First-principles data

DFT-r2SCAN run on Ag₃PdF₆ in Fmmm, no. 69 finished: volume per atom = 15.3 A^3/atom
DFT-r2SCAN run on LaNiSi in P6₃/mmc, no. 194 finished: volume per atom = 20.6 A^3/atom
r²SCAN+U run on NiTiTeO₆ in P3̄1c, no. 163 finished: volume per atom = 10.9 A^3/atom
r²SCAN+rVV10 run on BaCa₂Te₃ in P3̄m1, no. 164 finished: volume per atom = 35.5 A^3/atom